Simulation summary

r2SCAN predicts that K2Sb2SeTe3 (P1) has a lattice constant a of 6.798 Å, a cell length b of 7.017 Å and a c lattice constant of 7.680 Å. r2SCAN predicts that Cd substituting for In in PdNi4In (F-43m) (1 in 4) has a lattice constant a of 6.711 Å, a mean distance between the dopant and its 16 nearest neighbours of 2.816 Å and a volumetric strain based on volume per atom of -0.141 %. r2SCAN gives Ge3 Pt2 W1 (Pmc21) a lattice constant a of 3.627 Å, a cell length b of 9.375 Å and a c lattice constant of 5.625 Å. r2SCAN gives Al4 Fe1 Y1 (Pmma) a lattice constant a of 7.601 Å, a cell length b of 3.993 Å and a c lattice constant of 6.706 Å. r2SCAN gives C at the N position (C_N) in N2 Sc3 Sn1 (P63/mmc) (site fraction 1/12) a lattice constant a of 3.267 Å, a c lattice constant of 19.62 Å, a mean distance between the dopant and its 6 nearest neighbours of 2.265 Å and a volumetric strain based on volume per atom of 0.815 %. r2SCAN gives Ti2WCuAl8 (Amm2) a lattice constant a of 7.997 Å, a cell length b of 3.854 Å and a c lattice constant of 11.79 Å. r2SCAN predicts that As at the Te position (As_Te) (site 2 of 2) in ordered CdS0.25Te0.75 (Amm2) (site fraction 1/12) has a lattice constant a of 4.471 Å, a cell length b of 9.026 Å, a c lattice constant of 12.72 Å, a mean distance between the dopant and its 4 nearest neighbours of 2.587 Å and a volumetric strain based on volume per atom of -1.543 %. r2SCAN predicts that Pb at the Ga position (Pb_Ga) in ordered In0.75Ga0.25Sb (I-42m) (site fraction 1/4) has a lattice constant a of 6.513 Å, a c lattice constant of 12.98 Å, a mean distance between the dopant and its 4 nearest neighbours of 2.951 Å and a volumetric strain based on volume per atom of 2.684 %.